Calculated properties

Task: estimate the time-dependent LDA result for Cl6RaSi (space group #166).
Answer: main EELS peak energy (TDDFT) 22.8 eV